NbIr (P21/m), (001) surface, 14.6 Å film / PBEsol / surface formation energy 2.47 J/m2